First-principles data

Within r²SCAN+D3(BJ)-ATM, TlGaCl5F [#1] (remark: doubtful: it includes the strain energy of another functional's geometry) is found to have a ΔE_mix vs. R-3 TlGaF6 and R-3 TlGaCl6 of 28.09 meV per atom. TlGaCl3F3 [P1] was studied in TM, where its ΔE_mix vs. R-3 TlGaF6 and R-3 TlGaCl6 equals 30.88 meV per atom.